DFT results

Compound	Space group	Case	Functional	Remark	Result	measured
Li2UN2	P-3m1	-	DFT-LDA	doubtful: it includes the strain energy of another functional's geometry	enthalpy of formation -1.1 eV atom⁻¹	-
Sb2Se2Te	R-3m	Nb substituting for Sb, 1 in 14	hybrid DFT (HSE06)	-	calculated E_LUMO − E_HOMO 0.608 eV; total spin moment ms of the cell 2 Bohr magnetons; maximum atom-resolved spin moment 1.314 Bohr magnetons	-
Mn2RhSe4	P1, triclinic	-	DFT (r2SCAN)	-	DOS within ~0.4 eV of EF 0.382 states/eV per atom; spin polarisation near the Fermi level -33.21 %; maximum atom-resolved spin moment 4.296 Bohr magnetons	-
HfTiSi	P-62m, hexagonal	(10-10) face, 18.0 Å film	HISS	doubtful: it includes the strain energy of another functional's geometry	specific surface energy 2.7 J/m2	-
SrRuAgP	P4/nmm	-	mBEEF	-	DOS within ~0.2 eV of EF 0.414 states/eV per atom	-
ordered In0.2Ga0.8P	R3m, rhombohedral	(11-20) face, 3.9 Å film	DFT (r2SCAN)	-	conduction band minimum below the vacuum level 3.7 eV	-
Mo3VS6Se2	P-6m2	neutral Mo-on-S antisite (site 2 of 3), 36-atom cell	r2SCAN+rVV10	-	total spin moment ms of the cell 4.914 Bohr magnetons; maximum atom-resolved spin moment 1.940 Bohr magnetons	-
MgO2	Pa-3	Bi substituting for Mg, 1 in 16	DFT (PBEsol)	-	ΔE_sub 4.8 eV	-
ordered Si0.5Sn0.5	Pmna, orthorhombic	(100) face, 4.2 Å film, hydrogen-capped	r2SCAN+rVV10	-	conduction band minimum below the vacuum level 3.2 eV	-
CsCl-type LaAg	Pm-3m	(110) surface, 13.3 Å film	r2SCAN+SOC	-	calculated band gap 0.0 eV	bulk LaAg (Pm-3m): band gap 0 eV (a metal, no gap)
Hg3ZnSeTe3	R3m	Sb substituting for Te (next to 4 Hg), 1 in 12	DFT (r2SCAN)	-	cell parameter a 4.478 Å; c-axis lattice parameter 44.41 Å; average distance from the dopant site to its 4 nearest neighbors 2.714 Å; per-atom volume change ΔV/V0 -0.511 %	-
Tl2MnGeCl6	R-3, rhombohedral	(10-10) face, 8.3 Å film	DFT (r2SCAN)	not the ground state; doubtful: it includes the strain energy of another functional's geometry	specific surface energy 0.1 J/m2	-